Simulation summary

tetragonal ordered In₀.₅Ga₀.₅N [P4̄m2, tetragonal] / RPA@r2SCAN / energy relative to the composition-weighted average of GaN and InN in their F4̄3m forms 46.60 meV/atom
cubic ordered In₀.₇₅Ga₀.₂₅N [P4̄3m, cubic] / GFN1-xTB (tight binding) / energy relative to the composition-weighted average of GaN and InN in their F4̄3m forms -39.70 meV/atom